compound; space group; functional; cell volume per atom [Å³/atom]
HfRuIrAl; #216; r2SCAN; 15.2